Calculated properties

cobalt ruthenium antimonide (CoRu2Sb) in Fm-3m, biaxially strained by +3% in the (111) plane by rVV10 -> magnetic moment 0.7 μ_B/atom
copper tin antimonide (CuSnSb2) in I-42d, at 4.5 GPa by PBEsol -> electronic DOS in a window of about ±0.2 eV centered on the Fermi energy 0.470 states/eV per atom
nickel oxide (NiO) in R-3m, uniaxial strain ∥ [1-100]: +1.5%, transverse dimensions constant by r²SCAN -> maximum site-projected spin moment 1.563 μB, strain energy 1.960 meV per atom, uniaxial stress σ (positive in tension) 5.049 GPa; vs experimental value: unstrained NiO (NaCl type, rhombohedrally distorted, R-3m): ordered moment = 1.8 μB (for Ni)
CuS2C2O6F6 in P-1 by PBEsol+SOC -> magnetic moment 0.1 μ_B/atom
SnCdGe2P3As in P1 by MACE-MPA-0 (machine-learned potential) -> formation energy from the elements 0.0 eV atom⁻¹
TiSi3O8 in Cmmm by DD-PBE0 -> calculated min. direct gap 4.027 eV
bronze-phase TiO2, [001]–[010] shear strain: +2.25% by PBEsol -> electron effective mass 2.00 mₑ; vs experimental value: unstrained TiO2 (anatase, I41/amd): electron mass = 1 m_e (approximate)
Ti9O17 in P-1, +2% biaxial strain in the (010) plane by HSE06 -> electronic DOS in a window of about ±0.4 eV centered on the Fermi energy 0.248 states/eV per atom, strain energy 9.529 meV per atom, half-trace of the in-plane stress tensor (compression negative) 6.836 GPa